LDA run on ordered Sn0.25Ge0.75Te in R3m finished: excess enthalpy over a mechanical mixture of R3m GeTe and R3m SnTe = 21.85 meV/atom, highest zone-center phonon frequency of the computed cell = 137.2 1/cm